First-principles data

[DFT (PBEsol)] Ag1 O3 Te1 (#11): isotropic shear modulus μ (Hill approximation) = 34.74 GPa, Young's modulus E in the Hill approximation = 90.93 GPa, ν (Hill average) = 0.309, aggregate compressional wave velocity V_P = 4.256 km s⁻¹, isotropic aggregate V_S = 2.239 km s⁻¹, Debye temperature (elastic) = 312.4 K
[HSE06 hybrid DFT] ordered Ba0.25Ca0.75Te (#65): Debye temperature (elastic) = 224.6 K
[SCAN+rVV10] Bi1 O3 V1 (#221) (remark: not the ground state): calculated band-gap energy = 0.0 eV
[r2SCAN meta-GGA] triclinic Ag2Mo2O7, +2% (100) biaxial strain (remark: doubtful: the cell isn't fully relaxed): harmonic average of the effective mass of holes over crystal directions = 3.589 m_0, E_strain = 2.436 meV per atom, mean in-plane normal stress in the tension-positive convention = 1.271 GPa